Simulation summary

We ran rev-vdW-DF2 on the reaction Al(CH3CH(CH2)CH3)Cl* → AlCl* + CH3CH(CH2)CH3* on Al/Rh-terminated RhAl(110) (remark: this method puts whole depositions too far uphill) and found that its energy change of the surface reaction, each species adsorbed on its own is 0.03 eV. When SiH<sub>2</sub>CH<sub>3</sub> on (110)-oriented tetragonal MoSi<sub>2</sub> with a mixed Mo/Si terminating layer is calculated with optB88-vdW//rev-vdW-DF2 (remark: the same calculation in rev-vdW-DF2 missed its lab check), the formation energy relative to CH<sub>4</sub>(g), SiH<sub>4</sub>(g) and H<sub>2</sub>(g) is -0.78 eV. When the gas-phase dissociative electron attachment e⁻ + SiF3(SMe) → SiF3 + SMe⁻ is calculated with ωB97M-V//ωB97X-D3(BJ) (remark: not checked against measurements), the thermodynamic threshold (T = 0 K) is 2.26 eV. When gaseous NbO(NH2)2 (name: diamidooxoniobium) is calculated with ωB97M-V//ωB97X-D3(BJ), the niobium 4d content of the orbital vacated by vertical electron removal is 66 %, the niobium 5s content of the orbital vacated by vertical electron removal is 24 %, the fraction of the vertically ionized orbital outside the occupied free-atom shells is 4 % and the √⟨r²⟩ of the orbital emptied upon vertical ionization is 1.5 Å. We ran PBE0-D3(BJ)//ωB97X-D3(BJ) on the gas-phase dissociative electron attachment e⁻ + BBr3(py) → BBr2(py)⁻ + Br (py: pyridine) (remark: not checked against measurements) and found that its thermodynamic threshold (T = 0 K) is 2.01 eV. We ran rev-vdW-DF2 on the reaction Cu(dmap)* + H* → Cu* + Hdmap* on Cu(111) (Hdmap: 1-dimethylamino-2-propanol, dmap: 1-dimethylamino-2-propoxide) (remark: the saddle is only one stage's, and another may be higher; DFT didn't follow the whole path) and found that its Cu-N separation at the saddle point for the dissociating bond is 2.08 Å, its r(O···H) of the newly forming bond in the transition structure is 1.58 Å, its imaginary frequency of the transition state (magnitude, rigid slab) is 827 cm^-1, its net Bader charge of the adsorbate at the transition state is -0.05 e and its zero-point energy correction to the forward activation energy is -0.10 eV. When a system of two uncharged Bi atoms in free space (lowest electronic state found, relative to the separate atoms) is calculated with scalar-relativistic CCSD(T) (remark: not checked against measurements; lacks spin-orbit coupling, which matters here), the E<sub>int</sub> at R = 2 Å is 4.886 eV, the E<sub>int</sub> at R = 2.2 Å is 0.195 eV, the E<sub>int</sub> at R = 2.4 Å is -1.761 eV and the E<sub>int</sub> at R = 2.6 Å is -2.052 eV. When the reaction Cu* + Htfac(g) → Cu vacancy holding 1 H + Cu(tfac)(g) (tfac = trifluoroacetylacetonate) at a top Cu atom (originally bonded to 1 O) on Cu<sub>2</sub>O(111) at zero adsorbate coverage (1.24 nm² cell) is calculated with r²SCAN+rVV10 (remark: this method missed its lab check on which materials etch; its electronic state is in doubt), the total reaction energy per atom removed is 1.67 eV. When Al<sub>0.83</sub>Sc<sub>0.17</sub>N in the NaCl (B1) structure containing 8.33% indium on the metal sites (stress-free, one quasi-random Al36Sc8In4N48 cell) is calculated with r²SCAN+rVV10 (remark: this method missed its lab check), the energy relative to the wurtzite phase is 272.3 meV per formula unit. When O vacancy with added N near the amorphous Al<sub>2</sub>O<sub>3</sub>/amorphous SiO<sub>2</sub> interface (1.2 Å into the amorphous Al2O3 from interface 1) is calculated with TASK (remark: one site in one model; the same calculation in HSE06 missed its lab check), the defect level (0/-1) above E<sub>V</sub> of a-Al<sub>2</sub>O<sub>3</sub> is 1.52 eV. We ran r²SCAN+rVV10//rev-vdW-DF2 on CHCHCHCCHCH* → CHCHCCH* + C<sub>2</sub>H<sub>2</sub>* on Ru(10-11) (remark: not checked against measurements) and found that its energy change of the surface reaction, each species adsorbed on its own is -0.31 eV. When the Cu<sub>Zn</sub>–H<sub>i</sub> complex in wurtzite ZnO (charge +1, spin 1/2, about Cs symmetry, nucleus: Cu with 3 O at 1.84 to 1.90 Å and 1 H at 1.99 Å, part of the defect and with the most spin) is calculated with HSE06 (remark: transition-metal guests' couplings missed their lab check; the orbital term is left out, and may be large), the anisotropic part (A∥ − A<sub>iso</sub>)/2 of the ⁶³Cu hyperfine interaction is -265 MHz. When one Zn atom on free-standing monolayer 1H-MoS2 with a vacancy of one Mo and all its six S neighbours (where it lands, in a periodic sheet of 74 atoms) is calculated with r²SCAN+rVV10, the E<sub>HOMO</sub> − E<sub>vac</sub> (atom side) is -5.91 eV and the lowest unoccupied level relative to vacuum on the atom side is -5.52 eV. We ran rev-vdW-DF2 on O substituting for one Ti atom at a depth of 4.5 Å in Ti(0001) (O relaxes off the site) (remark: this method missed its lab check on pure metals; magnetic, but relaxed without spin) and found that its incorporation energy of O in place of Ti (vs. gaseous H<sub>2</sub>O less H<sub>2</sub> for O, crystalline Ti for the removed atom) is -1.43 eV. When the reaction Al-O + H2O → Al-OH + H-O of one molecule with one Al-O bond in amorphous-phase Al<sub>3</sub>O<sub>3</sub>N (at one 1.79 Å bond picked as typical, with the attacked Al bonded to 2 O and 2 N, and the leaving O to 3 Al at angles of 89° and 131° to the bond, in the product) is calculated with r²SCAN+rVV10 (remark: a learned potential made the glass; other bonds change too; the attacked bond doesn't fully break), the partial charge of the attacked aluminum from Bader analysis is 2.49 e, the partial charge (Bader) on the leaving O is -1.51 e, the q<sub>Bader</sub>(O of the molecule) is -1.51 e and the Bader charge of the transferred hydrogen is 0.63 e. When the gas-phase dissociative electron attachment e⁻ + Cu(vtms) → Cu⁻ + SiMe3(vinyl) (vtms: vinyltrimethylsilane) is calculated with B2GP-PLYP-D3(BJ)//ωB97X-D3(BJ) (remark: not checked against measurements), the thermodynamic threshold (T = 0 K) is -0.66 eV. When a full inhibitor layer of p-toluidine (bound by toluidine + OH* → C7H8N* + H2O) on OH-terminated amorphous SiO<sub>2</sub> (4.1 OH nm⁻²) (1.45 nm² cell, 3.4 molecules per nm²) is calculated with r²SCAN+rVV10 (remark: one patch of a glass that a learned potential made; the full layer is unfavourable at 200 °C and 100 Pa; the slab has a lower form; this layer may not form), the highest occupied state of the slab referenced to the vacuum level is -4.84 eV and the slab CBM position on the absolute (vacuum) energy scale is -1.20 eV. When the reaction HfCp(OMe)3 → C8H13HfO3* + H* (by C-H scission; HfCp(OMe)3 = (cyclopentadienyl)trimethoxohafnium) on bare Mo(110) surface (1.12 nm² cell) is calculated with r²SCAN+rVV10 (remark: not checked against measurements), the reaction energy before product desorption, relative to the separated reactants is -3.77 eV. We ran LAK on r²SCAN geometries on a Zn atom (neighbours O at 1.89, 1.89 and 1.91 Å; H at 1.86 Å; nearest metal Zn at 3.04 Å; 1.86 Å from the defect) at an O vacancy holding two H (charge +1; as H2; the missing O was bonded to 2 In, 1 Ga and 1 Zn; nearest metals Zn at 2.3 Å, In at 2.3 Å, In at 2.5 Å, Ga at 2.5 Å and In at 3.3 Å) in amorphous In-Ga-Zn-O (In:Ga:Zn = 1:2:1) (remark: a learned potential made the glass; this form is never the stable one in HSE06) and found that its s-orbital spin population in the atom's PAW sphere is 0.012 electrons, its p-electron spin moment of the atom within its PAW sphere is 0.030 electrons and its d contribution to the atomic spin moment inside the PAW sphere is 0.014 electrons. We ran r²SCAN-D4//PBE0-D3(BJ) on the gas-phase reaction TiCl3(O2CH) → TiHCl3 + CO2 (remark: not checked against measurements) and found that its reaction enthalpy at 298 K is 139.0 kJ/mol. We ran r²SCAN with semicore states on an O atom (bonded to 3 In at 2.07 to 2.09 Å) in amorphous In-Zn mixed oxide with a molar In-to-Zn ratio of 5:1 (defect-free, quenched sample 2) (remark: such values missed their lab check; a learned potential made the glass) and found that its nuclear quadrupole coupling constant C_Q of ¹⁷O is 4.52 MHz. We ran r²SCAN+rVV10 on the removal of one surface atom as GeBr2(g) on Ge(100)-p(2×2) + 6.3 HBr/nm², adsorbed on the bare buckled-dimer surface (1.28 nm² cell) (remark: not checked against measurements; a rebuilt layer, which a real surface needn't reach; an upper bound) and found that its energy required for removal at the least strongly held site found, any ligands being taken from the surface is 1.91 eV. When interstitial O in amorphous In-Ga-Zn-O with an In:Ga:Zn atomic ratio of 1:1:2 (at a site where it rests at charge 0 as a peroxide ion, with O bonded to In at 2.17 Å, Zn at 2.25 Å, In at 2.31 Å, and O bonded to Zn at 1.95 Å, In at 2.12 Å) is calculated with HSE06 (relaxed in HSE06) (remark: a learned potential made the glass; not checked against measurements, and a related check on crystals missed; one site in one model), the effective Hubbard correlation energy U of the defect is -0.34 eV. When Ni<sub>2</sub>Si [Pnma] (0.2 at.% excess Ni) is calculated with r²SCAN + dilute-defect thermodynamics (remark: this method missed its lab check on diffusion in compounds; a lower path may exist), the Q<sub>eff</sub> (E<sub>f</sub> + E<sub>m</sub>) for diffusion via Si vacancies, ∥ a, 300 °C is 2.60 eV, the total effective activation energy Q<sub>a</sub> for diffusion parallel to the a axis by the Ni antisite/vacancy defect pair at 300 °C, sum of formation and migration terms is 2.71 eV and the effective E<sub>a</sub> of diffusion by the divacancy mechanism at 300 °C, a direction, sum of formation and migration energies is 2.54 eV.